Simulation summary

Calculations on Cr1 Hf2 Rh1 in P4/mmm with r2SCAN yield a computed VBM–CBM gap of 0.00 eV. Calculations on Fe1 Sn1 Ti1 in Pnma with r2SCAN (remark: metallic, and in good metals electrons carry most of the heat) yield a bulk modulus divided by modulus of rigidity of 1.76, a longitudinal sound velocity of 4.96 km s⁻¹, a vt of 2.82 km s⁻¹, a mean sound speed of 3.13 km s⁻¹, a TD of 365 K and an amorphous limit of the lattice thermal conductivity of 0.90 W m⁻¹ K⁻¹. With r2SCAN, we obtain for LiMg6ScO8 in P4/mmm an average QTAIM atomic volume of Li of 2.9 Å³, an average QTAIM atomic volume of Mg of 4.5 Å³, an average QTAIM atomic volume of Sc of 8.0 Å³ and an average QTAIM atomic volume of O of 14.1 Å³. With r2SCAN, we obtain for Ge2 Na1 Pt5 in Immm a spectral reflectance R(λ) at 450 nm of 57 %, a spectral reflectance R(λ) at 550 nm of 55 %, a spectral reflectance R(λ) at 633 nm of 58 % and a spectral reflectance R(λ) at 650 nm of 58 %. With r2SCAN, we obtain for CaNi4Ga in Cmmm an unsigned quadrupole coupling constant (QCC) of Ga of 34.9 MHz and a highest ν_NQR(Ga) of 19.0 MHz. With r2SCAN, we obtain for Ag1 S4 Sn1 Zr1 in Imma a ⟨q_Bader⟩(Ag) of 0.50 e, a ⟨q_Bader⟩(Zr) of 2.15 e, a ⟨q_Bader⟩(Sn) of 1.45 e and a ⟨q_Bader⟩(S) of -1.02 e. Calculations on the 121Sb Mössbauer spectrum of Zr5ZnSb3 in P63/mcm with r2SCAN yield a Sb isomer shift relative to InSb of 1.99 mm/s, an eQV_zz(Sb) of 2.49 mm/s, a principal component of the electric field gradient at the antimony site of -5.68 ×10²¹ V/m² and an EFG asymmetry parameter η at the Sb site of 0.80. With r2SCAN, we obtain for Ir1 Pd1 Sn2 in Pmc21 an interband contribution to ε2 at 3 eV of 14 and an interband contribution to ε2 at 5 eV of 10. With HSE06, we obtain for Cs2RbAl3F12 in R-3m a computed minimum vertical gap between the valence and conduction bands of 9.34 eV and a computed energy gap including spin-orbit interaction of 9.29 eV. Calculations on Sc3GeN in P4/mbm with r2SCAN yield an interband contribution to ε2 at 3 eV of 12 and an interband contribution to ε2 at 5 eV of 9.7. With r2SCAN, we obtain for Al2 Nb3 in P4/mbm an interband contribution to ε2 at 0.5 eV of 56, an interband contribution to ε2 at 0.75 eV of 38, an interband contribution to ε2 at 1 eV of 31, an interband contribution to ε2 at 1.25 eV of 26, an interband contribution to ε2 at 1.5 eV of 24 and an interband contribution to ε2 at 2 eV of 20. With HSE06, we obtain for Ta2S in Pbcm a computed VBM–CBM gap of 0.00 eV. With r2SCAN, we obtain for Cu2 Ge1 Pt5 in Pbam a plasma frequency of 3.88 eV, a r.m.s. Fermi speed of 3.51 ×10⁵ m/s, a figure of merit ρ0λ of 13.1 ×10⁻¹⁶ Ω m², a lowest plasma frequency ωp of 3.55 eV, a plasma frequency along the direction where it is highest of 4.16 eV and a ρ × λ (best axis) of 12.6 ×10⁻¹⁶ Ω m². With r2SCAN, we obtain for Co4 Ge3 La2 P1 in P4mm a plasma frequency of 3.64 eV, a r.m.s. Fermi speed of 3.79 ×10⁵ m/s, a figure of merit ρ0λ of 15.3 ×10⁻¹⁶ Ω m², a lowest plasma frequency ωp of 3.39 eV, a plasma frequency along the direction where it is highest of 4.10 eV and a ρ × λ (best axis) of 13.3 ×10⁻¹⁶ Ω m². With r2SCAN, we obtain for Au2 Ba1 Pd1 in R-3m a perceptual lightness L* of 74, a color coordinate a* of 2, a b* of 2 and a chroma C* of 2. With r2SCAN+U, we obtain for Cr1 Cu3 F12 Tl2 in C2/m an average QTAIM atomic volume of Tl of 33.8 Å³, an average QTAIM atomic volume of Cu of 8.9 Å³, an average QTAIM atomic volume of Cr of 6.3 Å³ and an average QTAIM atomic volume of F of 14.2 Å³. With r2SCAN, we obtain for Al1 In2 Mg1 in P4mm a plasma frequency of 8.74 eV, a r.m.s. Fermi speed of 12.7 ×10⁵ m/s, a figure of merit ρ0λ of 8.64 ×10⁻¹⁶ Ω m², a lowest plasma frequency ωp of 7.46 eV, a plasma frequency along the direction where it is highest of 9.31 eV and a ρ × λ (best axis) of 7.81 ×10⁻¹⁶ Ω m². With r2SCAN, we obtain for Ir1 Mg1 O6 Sr3 in R-3c a site-resolved magnetic moment (Ir) of 0.47 Bohr magnetons. Calculations on Hf2RhAu in P4/mmm with r2SCAN yield an interband contribution to ε2 at 3 eV of 6.5 and an interband contribution to ε2 at 5 eV of 11. Calculations on Ca2 P2 Sr1 in P-3m1 with r2SCAN+rVV10 yield an average QTAIM atomic volume of Sr of 20.8 Å³, an average QTAIM atomic volume of Ca of 15.5 Å³ and an average QTAIM atomic volume of P of 44.9 Å³. Calculations on Ca1 Fe1 La1 Mo1 O6 in Pc with r2SCAN+U yield a closest Fe–O contact distance of 1.99 Å, a closest Mo–O contact distance of 1.99 Å, a closest Ca–O contact distance of 2.37 Å and a closest La–O contact distance of 2.39 Å. Calculations on As1 Ca2 Cd1 P1 in Cmc21 with r2SCAN+rVV10 yield an E_hull of 0.0 meV atom⁻¹, a cohesive energy of the solid of 3.58 eV per atom and a density of 4.07 g/cc. Calculations on LaAuSbS in R-3m with r2SCAN+rVV10 yield an average interband ε₂ between 800 and 2500 nm of 13. Calculations on Co5ZnGe3 in P63/mcm with r2SCAN yield a closest Co–Ge contact distance of 2.33 Å, a closest Co–Zn contact distance of 2.44 Å and a nearest-neighbour Co–Co distance of 2.46 Å.